Simulation summary

compound, symmetry, system, functional, remark, result
TiMo2Ir, F-43m, -, MACE-MPA-0 (machine-learned potential), -, K0 256 GPa
MgPt2Ga, I4/mmm, -, AM05+SOC, doubtful: it includes the strain energy of another functional's geometry, E_form -0.7 eV/atom
FeB-type MnB, Pnma, under biaxial strain of -1% in the (100) plane, GGA-PBEsol, -, lowest zone-center optical phonon frequency (negative if imaginary) 239.3 cm-1
InGa3P2Sb2, Pm, -4.5% uniaxial strain along [100], HSE, -, lowest zone-center optical phonon frequency (negative if imaginary) 16.29 cm-1
ordered Mg0.6Zn0.4O, R-3m, -, GGA-PBEsol, without LO-TO splitting, highest Γ-point phonon frequency 647 cm-1
ordered Cd0.125Zn0.875Se0.25Te0.75, Pmm2, under biaxial strain of -1.6% in the (010) plane, HSEsol, -, calculated lowest direct bandgap 1.753 eV
Ta5Sn, Cmmm, -, OFR2, -, atomic volume 18 Å³/atom
Hf5Pt3, P-4m2, +3% uniaxial strain along [001], HSE, -, calculated band gap 0.0 eV
Ti2SnO6, P-31m, -, GGA-PBEsol, -, K0 210 GPa
InGa2Se2, R3m, -, HSE, -, calculated band gap 0.0 eV
ReRh2, Immm, -, HISS, without LO-TO splitting, highest Γ-point phonon frequency 256 cm-1
TaIrRhAl, I-4m2, -, r²SCAN, -, ρλ figure of merit for basal-plane transport 53.29 10⁻¹⁶ Ω m²; ρλ along the c-axis 16.52 10⁻¹⁶ Ω m²
Cd4Zn3S6Se, R3m, -, DFT-LDA, -, atomic volume 22 Å³/atom
CaMg5P4, P-3m1, -, HSEsol, -, calculated lowest direct bandgap 2.734 eV
MoAu2Ag, P4/mmm, -, MACE-MPA-0 (machine-learned potential), -, G_VRH 42.85 GPa; aggregate Young's modulus Y (VRH) 117.3 GPa; elastic stiffness constant C11 230.1 GPa; elastic stiffness constant C12 113.7 GPa; elastic stiffness constant C13 123.0 GPa; elastic stiffness constant C33 174.5 GPa
KAsS2, P-3m1, -, PET-OMAD-S+D3(BJ) (machine-learned potential), without LO-TO splitting, highest Γ-point phonon frequency 287 cm-1